An In atom (bonded to 6 O; 2.77 Å from the defect) at interstitial H (charge +1; as a hydroxyl; nearest metals Zn at 2.4 Å, In at 2.6 Å, In at 2.7 Å, In at 2.8 Å and In at 2.8 Å) in a-InGaZnO4 (cooling rate 3 K/ps) was studied in LAK on r2SCAN geometries (remark: such values missed their lab check, which had only other elements; a learned potential made the glass), where its quadrupole coupling C_Q of ¹¹⁵In equals -203 MHz. the gas-phase dissociation GaCpCl2 → GaCl2 + Cp was studied in PBE0-D3(BJ)//ωB97X-D3(BJ) (remark: not checked against measurements), where its bond dissociation energy at 0 K equals 2.58 eV. Within harmonic transition-state theory on RPBE//rev-vdW-DF2, the reaction SiI* → I* + Si* on Si-terminated Mo3Si(110) (remark: the saddle has no imaginary mode on a rigid slab; the saddle is mainly another motion than the bond's breaking) is found to have a log10 of the forward rate constant in s⁻¹ (200 °C) of 9.4, a log10 of the forward rate constant in s⁻¹ (300 °C) of 10.0, a log10 of the forward rate constant in s⁻¹ (400 °C) of 10.3 and a log10 of the backward rate constant in s⁻¹ (300 °C, per site at unit coverages) of 8.5. Within PBE0-D3(BJ)//ωB97X-D3(BJ), the electron-impact fragmentation of TaOBr2 gas into the cation TaOBr⁺ and the atomic anion Br⁻ (remark: not checked against measurements) is found to have a thermochemical threshold energy at 0 K of 9.13 eV. The Al_Ga–O_i complex in beta-gallium sesquioxide (charge +1, spin 1/2, on the Ga site with 6 O at a mean 2.00 Å, about C1 symmetry, nucleus: O with 1 O at 1.31 Å and 1 Al at 1.91 Å, part of the defect and with the most spin) was studied in DFT-HSE06, where its net p spin on the atom (in its PAW sphere) equals 0.436 electrons. gaseous SeH(NCO) (name: hydrido(isocyanato)selenium) was studied in ωB97X-D3(BJ), where its Se-H distance equals 1.463 Å, its Se-N distance equals 1.836 Å and its H-Se-N angle equals 93 degrees. Na interstitial at the (111) coherent twin boundary in indium monophosphide (InP) (F-43m) (rotational twin, charge state +1) was studied in r2SCAN (VASP) (remark: not checked against measurements; uncertain by about 0.005 eV from the potential step across the fault), where its segregation energy (on the lowest site in the fault, negative if bound, from the side of the polar fault on which the guest's energy is lower) equals -0.270 eV. Within ωB97M-V//ωB97X-D3(BJ), free-electron attachment to vapor-phase InH2(OH2) releasing one hydrogen atom and leaving InH(OH2)⁻ as a loosely bound adduct of its fragments (remark: not checked against measurements) is found to have a thermochemical threshold energy at 0 K of 1.14 eV. Within r2SCAN+rVV10 with HSE06 band edges, the point defect Ir_W in 2H-tungsten(IV) sulfide (P6_3/mmc) (at the chemical-potential limit giving the lowest formation energy, Δμ(Ir) = -0.39 eV, Δμ(W) = -1.54 eV (elemental references)) (remark: not checked against measurements) is found to have a formation energy with Fermi level at valence band top (charge +1) of 2.71 eV, a formation energy with Fermi level at valence band top (charge 0) of 3.08 eV, a formation energy with Fermi level at valence band top (charge -1) of 3.90 eV and a formation energy with Fermi level in mid gap of 3.08 eV. Within rev-vdW-DF2, a 5-layer stack of BN in Ab Bc Ca Ac Ca stacking (stacking order: bottom → top, anions: uppercase) (remark: not checked against measurements) is found to have a mean electrostatic potential at layer 2's atoms minus layer 1's (from the bottom) of 163.0 mV, a mean electrostatic potential at layer 3's atoms minus layer 2's (from the bottom) of 141.1 mV, a mean electrostatic potential at layer 4's atoms minus layer 3's (from the bottom) of 3.0 mV and a mean electrostatic potential at layer 5's atoms minus layer 4's (from the bottom) of -28.4 mV. The B_Si–Mg_Si complex in alpha-quartz silicon(IV) oxide (P3_221) (charge -2, spin 1/2, about C1 symmetry, nucleus: B with 4 O at 1.44 to 1.47 Å, part of the defect, 1.47 Å from the atom with the most spin) was studied in DFT-HSE06 (remark: in a test radical the isotropic part was over 25% off the all-electron value), where its principal ¹¹B hyperfine value (smallest in size) equals -12.7 MHz, its principal ¹¹B hyperfine value (middle in size) equals -23.9 MHz, its principal ¹¹B hyperfine value (largest in size) equals -25.8 MHz and its core-polarization part of the isotropic ¹¹B hyperfine coupling equals 2.35 MHz. Within RPBE, the fcc Ir(111) / Pd3Si-terminated Fe2P-type Pd2Si(0001) junction (listed from the bottom up, matched at 16:3 surface cells, strained by up to 1.5%, each crystal's close-packed rows turned from the last one's by 21°) (remark: the same calculation in r2SCAN missed its lab check; an idealized interface) is found to have a work of adhesion (between the lower Ir and the upper Pd2Si) of 2.47 J/m². The etch step (*Si)(*SiH)SiF2 + H2O(g) → (*Si)SiF2(OH) + *SiH2 (H2O breaking the Si-Si chain bond; once the site has reacted with 1 HF) on Si(110), with one H on each top Si atom (1.25 nm² cell) was studied in ωB97M-V//r2SCAN+rVV10 with a CCSD(T) cluster correction (remark: r2SCAN+rVV10 missed its lab check on barriers), where its activation barrier (from the adsorbed state) equals 1.55 eV, its transition-state energy (relative to the separated reactants) equals 1.35 eV and its reverse barrier equals 1.47 eV. The point defect B_Y in YAG (yttrium aluminium garnet) was studied in DFT-r2SCAN, where its Bader charge of the B atom (defect charge 0) equals 2.43 e, its Bader charge of the B atom (defect charge -1) equals 1.69 e and its Bader charge of the B atom (defect charge -2) equals 1.09 e. Within PBE0-D3(BJ), the gas-phase reaction Al(C2H5)2(hfac) → Al(C2H5)(hfac) + C2H5 (hfac: hexafluoroacetylacetonate) (remark: not checked against measurements) is found to have a reaction enthalpy at 298 K of 223.3 kJ/mol and a reaction entropy at 298 K and 1 bar of 194 J/(mol K). the pre-reactive complex in the gas-phase reaction of TaCl5 with CH3CH(CH3)OH forming Ta(CH3CH(CH3)O)Cl4 and HCl (S = 0) was studied in r2SCAN-D4//ωB97X-D3(BJ) (remark: not checked against measurements), where its enthalpy at 298 K relative to the separated reactants equals -92.9 kJ/mol.